First-principles data

Compound & Symmetry & Functional & Result \\
\hline
ZrTiV$_4$ & I-4m2 & r2SCAN meta-GGA & reflectance at 450 nm 62 %; reflectance at 550 nm 62 %; reflectance at 633 nm 61 %; reflectance at 650 nm 61 % \\
Zr$_4$InSnC$_2$ & P-6m2 & r2SCAN meta-GGA & average interband dielectric loss factor ε″ over the 800–2500 nm band 28 \\
Ag3NSeO3 & R3c & r2SCAN meta-GGA & K/μ 5.14; longitudinal wave speed c$_L$ 3.26 km/s; transverse wave speed c$_T$ 1.28 km/s; average sound velocity 1.45 km/s; Debye temperature T$_D$ 176 K; glass limit of κ$_{lat}$ 0.53 W/mK \\
Bi$_2$GaAlO$_6$ & P2$_1$/c & r2SCAN meta-GGA & ΔE(VB1–VB2) 0.00 eV \\